* a-InGaZnO4 at a low density of 5.53 g/cm³, In atom (with a share of the trapped electrons; neighbours O at 2.06, 2.11 and 2.14 Å; nearest metal In at 2.87 Å; 2.76 Å from the defect) at an O vacancy (charge 0; the missing O was bonded to 3 In and 1 Ga; nearest metals In at 2.2 Å, Ga at 2.2 Å, In at 2.4 Å, In at 2.8 Å and In at 3.0 Å): DFT-r2SCAN (remark: a learned potential made the glass) s-electron gain inside the atomic sphere vs. the same atom with no defect 0.11
* C interstitial at the 48.9° asymmetric Σ51 (1 -4 0)/(-10 -2 7) grain boundary in bcc Mo, stability rank 10 (of 123 sites, from the most stable down) by ML interatomic potential, 0.81 solute atoms per nm² of area: RPBE (remark: not checked against measurements; the solute changed the boundary's structure) solute energy relative to that at its most favourable site in bulk Mo (negative values indicate a segregation tendency) -1.83 eV
* the gas-phase reaction Si(CH3)3(OCH(CH2N(CH3)2)(CH3)) → Si(CH3)3(OCHCH3) + CH3N(CH2)CH3: ωB97M-V//PBE0-D3(BJ) (remark: not checked against measurements) reaction enthalpy Δ_rH at T = 298 K 322.8 kJ mol⁻¹
* pristine (-111) facet of m-HfO2, one impact of a neutral 35 eV Ar atom, normal incidence, impact parameters 0.80 Å to O (1.2 Å deep) and 1.59 Å to Hf (1.2 Å deep), slab at 0 K, depth measured from the topmost host atom, positive inward: r2SCAN molecular dynamics (remark: one trajectory, not a mean) E_k(slab) after 1 fs 0.00 eV, E_k(slab) after 6 fs 0.00 eV, E_k(slab) after 11 fs 0.00 eV, E_k(slab) after 16 fs 0.02 eV, E_k(slab) after 21.3 fs 0.68 eV, E_k(slab) after 29.2 fs 9.52 eV
* Ru(0001) (clean surface), intact adsorbed CF, coverage 0.99 × 10¹⁴ cm⁻²: r2SCAN on r2SCAN+rVV10 geometries adsorbate-modified work function 5.23 eV
* magnesium and tin co-doped zinc blende AlN, 4.17 at.% Mg and 4.17 at.% Sn on the cation sublattice, zero stress, one Al44Mg2Sn2N48 special quasirandom structure (SQS): r2SCAN+rVV10 effective CN of N 3.9, average first-shell bond length of N 1.901 Å
* a-InZnO (In:Zn = 1:3), O atom (neighbours Zn at 1.91 Å (which has 3 O), Zn at 2.06 Å (5 O), Zn at 2.13 Å (5 O), In at 2.16 Å (5 O)), melt-quench model no. 4, without defects, 1 eV smearing, energy calibration from the experimental ZnO peak position: r2SCAN with half a core hole (remark: not checked against measurements; a learned potential made the glass) O K-edge XANES peak height (absolute cross section, peak 1 of 3) 0.95 Mb, X-ray absorption cross-section σ at the 2nd of 3 O K-edge peaks 0.96 Mb, oxygen K-edge X-ray absorption cross section at peak 3 of 3 1.01 Mb
* SiC [F-43m], intrinsic stacking fault on (111): DFT-r2SCAN planar fault energy 17.1 mJ/m², unrelaxed fault energy 18.9 mJ/m²
* gas-phase dissociation MoMeCl3⁻ → MoCl3 + CH3⁻: ωB97M-V//ωB97X-D3(BJ) (remark: not checked against measurements) dissociation energy at 0 K 4.61 eV
* Al-terminated Al3Ti(110) slab with Ge substituted at one Al site 4.0 Å below the surface: rev-vdW-DF2 vertical position of Ge above the clean surface's outermost atoms -3.97 Å, Ge offset from the lattice site 0.00 Å, Ge–Ti nearest-neighbour distance 2.62 Å, Ge–Al nearest-neighbour distance 2.89 Å, atoms-in-molecules (AIM) charge of germanium -1.15 e, largest shift in a host atom's position 0.09 Å
* reaction Ir(acac)(CO)2(g) + 12 O3(g) → Ir(s) + 7 CO2(g) + 3/2 H2(g) + 12 O2(g) + 2 H2O(g), acac: acetylacetonate: optB88-vdW//rev-vdW-DF2 (remark: this method missed its lab check, putting depositions too far uphill) electronic energy change of the reaction, ΔE -41.20 eV, ΔG_rxn (200 °C, each gas at 1 bar) -47.47 eV, ΔG_rxn (300 °C, each gas at 1 bar) -48.76 eV, ΔG_rxn (400 °C, each gas at 1 bar) -50.02 eV
* dissociative attachment process e + AlHBr2 → Br⁻ + AlHBr in the gas phase: CCSD(T)//ωB97X-D3(BJ) (remark: not checked against measurements) thermochemical threshold at 0 K 1.05 eV
* β-Si3N4(0001) with a NH2 coverage of 6.0 nm⁻² and a NH coverage of 6.0 nm⁻², etch step (*N)2(*NH)SiF + COF2(g) → (*N)2SiF2 + *NH(COF) (COF2 breaking the Si-N back bond (to *NH)), periodic surface cell, 1.50 nm² in area: HSE06-D3(BJ)//r2SCAN+rVV10 (remark: not checked against measurements) adsorption energy before reaction (negative if bound) -0.31 eV, reaction energy ΔE_r from the isolated reactants to the product 1.71 eV
* Gd/Ta co-substituted Pca2₁ HfO2 (Gd on 12.5% of cation sites, Ta on 12.5% of cation sites), stress-free, single Hf24Gd4Ta4O64 special quasirandom structure, collective polarization reversal through the Pbcm intermediate with oxygen crossing the cation planes: r2SCAN+rVV10 (remark: this method missed its lab check; real films switch at far lower fields) theoretical intrinsic coercivity from the steepest slope of the polarization-reversal path, forward 16.4 MV/cm, E_c,int from the path's maximum slope, backward direction 17.1 MV/cm
* interstitial H near the HfO2/Si(001) interface, 0.6 Å into the Si from interface 1, the upper (001) face of Si against HfO2, bonded to 1 O at charge +1, bonded to 1 Hf + 1 Si at charge -1: DFT-r2SCAN (remark: one site in one model; shallow levels aren't counted; its depth differs with its charge) charge state of lowest formation energy over the whole Si band gap 1 e
* dissociative attachment process e + InBr3(C2H4) → Br⁻ + InBr2(C2H4) in the gas phase: B2GP-PLYP-D3(BJ)//ωB97X-D3(BJ) (remark: not checked against measurements) thermochemical threshold at 0 K 0.06 eV
* H-terminated Si(111) (one H per top Si atom) with 5.2 H per nm² replaced by Br, removal of one surface atom as SiBr2(g), periodic surface cell, 1.15 nm² in area: rev-vdW-DF2//r2SCAN+rVV10 (remark: not checked against measurements; an upper bound) energy cost of removal at the easiest site found, with any ligands abstracted from the surface 5.32 eV
* substitutional Ti on the Al site at the Σ5(310)[001] symmetric tilt grain boundary of CsCl-type NiAl, boundary loaded with 3.86 solute atoms per nm²: PBEsol + Landauer transport (remark: the same calculation in r2SCAN missed its lab check on pure metals' clean boundaries; the solute changed the boundary's structure; may not be converged) segregation-induced change in GB specific resistance 0.294 fΩ m², ASR (area-specific resistance) 0.850 fΩ m², R̄ 46.1 %, Landauer conductance per unit cross-sectional area 0.5425 ×10¹⁵ S/m²
* MgO, phosphorus diffusing interstitially, path: the lowest for long-range travel, charge -1: DFT-r2SCAN (remark: not checked against measurements) E_mig 1.30 eV, migration volume ΔV_m = ∂E_m/∂P 2.9 Å^3, strain derivative of the migration barrier for biaxial strain in the (001) plane (tensile positive), minimum over orientations -149 meV/%, strain derivative of the migration barrier for biaxial strain in the (001) plane (tensile positive), maximum over orientations 12 meV/%, (∂E_m/∂ε)_min over orientations, uniaxial stress along [110], tension positive -171 meV/%, max. dE_m/dε over orientations (uniaxial stress ∥ [110], tensile ε > 0) 30 meV/%
* the gas-phase reaction Rh(iPr-amd)(chd) + H2 → RhH(chd) + HiPr-amd, chd: 1,3-cyclohexadiene, iPr-amd: N,N'-diisopropylacetamidinato: CCSD(T)//PBE0-D3(BJ) (remark: not checked against measurements; the saddle lies below the separated products; oxidative addition wasn't searched) ΔH‡ (298 K), one step, relative to separated reactants 59.5 kJ mol⁻¹
* the gas-phase dissociation SnH2 → SnH + H: ωB97M-V//ωB97X-D3(BJ) (remark: not checked against measurements) bond dissociation energy (BDE) at 0 K 2.58 eV
* ZrO2 in the polar orthorhombic Pca2_1 structure with Al replacing 6.25% and Sc replacing 6.25% of the cations, charge-balanced by vacancies on 3.12% of the O sites, zero stress, one Zr28Al2Sc2O62 special quasirandom structure (SQS): r2SCAN+rVV10 (remark: not checked against measurements; a more distorted form of the stress-free polar phase is lower) average high-frequency dielectric constant ε_∞ 4.86
* a-InZnO (In:Zn = 1:1), Zn atom (bonded to 4 O; 2.60 Å from the defect) at interstitial H (charge -1; as a hydroxyl; nearest metals In at 2.6 Å, Zn at 2.6 Å, In at 2.6 Å, Zn at 2.7 Å and In at 2.9 Å): DFT-r2SCAN (remark: not checked against measurements; a learned potential made the glass; it may ionize in a larger cell; metals trap two of the electrons, and in HSE06 such forms are almost never as stable as charge +1; without the cell's charged background, about 0.2 eV higher per unit of positive charge; with the core hole its sign may differ) initial-state Zn 1s core-level shift (CLS) from the mean Zn binding energy in the defect-free film 0.22 eV, initial-state contribution to the Zn 1s binding energy shift, referenced to the same atom with no defect present -0.01 eV
* one H2 molecule on free-standing graphene with a divacancy whose 4 rim atoms are replaced by O, at the equilibrium physisorption geometry: r2SCAN+rVV10 H-H bond length in the molecule 0.745 Å, maximum displacement d_max of any atom in the sheet 0.01 Å, net spin magnetisation 0.00 μ_B
* first transition state in the aqueous cleavage of the Si-N bond of Si(NH2)2-NH in the ring Si(NH2)2NH(SiH2NH) (a cluster model of silicon nitride) by water, 3 further explicit waters, in pure water, associative path; at this point: Si-O forms and H transfer: ωB97M-V/SMD//B3LYP-D4 Wiberg bond order (WBO) of the silicon–nitrogen bond to the leaving group 0.78, IAO-derived charge of the silicon center 1.74 e, IAO charge q(N) of the leaving atom -1.20 e, Wiberg index of the developing Si···O bond 0.08
* tetragonal ZrO2 [P42/nmc, #137], tetragonal structure, in shear on (010) along [001], other stresses relaxed: DFT-r2SCAN deformation energy (1.4% strain in shear) 0.2 meV atom⁻¹, deformation energy (2.4% strain in shear) 0.6 meV atom⁻¹, deformation energy (3% strain in shear) 0.8 meV atom⁻¹, deformation energy (3.5% strain in shear) 1.1 meV atom⁻¹, deformation energy (4.4% strain in shear) 1.5 meV atom⁻¹, deformation energy (5.2% strain in shear) 2.0 meV atom⁻¹
* gaseous B(NMe2), name: (dimethylamido)boron: binary-encounter-Bethe (BEB) theory on Hartree-Fock orbitals with an ωB97M-V threshold (remark: not checked against measurements) ionization rate constant K_iz for Maxwellian electrons at T_e = 2 eV 4.1e-16 m³/s, ionization rate constant K_iz for Maxwellian electrons at T_e = 3 eV 2.6e-15 m³/s, ionization rate constant K_iz for Maxwellian electrons at T_e = 5 eV 1.4e-14 m³/s, ionization rate constant K_iz for Maxwellian electrons at T_e = 10 eV 6.7e-14 m³/s
* Cp adsorbed on Al/Rh-terminated RhAl(110): RPBE//rev-vdW-DF2 (remark: the same calculation in rev-vdW-DF2 missed its lab check) formation energy with CH4(g) and H2(g) as reference states 6.52 eV
* organosilicate glass (SiCOH) with two methyl groups to three Si (modelled as Si27C18O45H54), reaction Si-O + HBr → Si-Br + H-O of one molecule with one Si-O bond, at one 1.61 Å bond picked as typical, with the attacked Si bonded to 4 O, and the leaving O to 2 Si at an angle of 145° to the bond: r2SCAN+rVV10 (remark: this method missed its lab check on reaction energies; the glass is a bond-switching model) energy of reaction from the separated gas molecule and glass, negative when energetically favored 0.57 eV
* RuAl(110) (clean surface), surface Ru atom (bonded to H, 6 Al and 4 Ru, and to B of the adsorbate; 0.1 Å above the adsorbate-free surface's top heavy atom; one of 2 alike) beside intact adsorbed BH3, coverage 1.00 × 10¹⁴ cm⁻²: r2SCAN+rVV10 (remark: partly dissociated, with a bond stretched by over 18%) Ru–H bond length 1.70 Å, shortest Ru–Al bond length 2.57 Å, largest bonded Ru–Al distance 2.68 Å, shortest Ru–Ru bond length 2.92 Å, maximum Ru–Ru bond length 3.05 Å, bond length between surface Ru and adsorbate B 2.15 Å
* gas-phase elimination of an atomic chlorine anion from SnH2Cl⁻ to leave SnH2: ωB97M-V//ωB97X-D3(BJ) (remark: not checked against measurements) dissociation energy at 0 K 1.81 eV
* zinc-blende SiGe, defect pair of boron at the germanium position and a missing silicon atom, an ordered alloy, charge 0, spin 1/2, about Cs symmetry, nucleus: Ge with 3 Si at 2.41 to 2.48 Å, 3.69 Å from the atom with the most spin, mean of 2 alike: DD-PBE0 on HSE06 geometries (remark: rough, as it's sensitive to the k-mesh; the isotropic part lacks core polarization) isotropic component of the germanium-73 hyperfine tensor -32.4 MHz, ⁷³Ge axial hyperfine parameter b (defined by A∥ = a + 2b) -2.01 MHz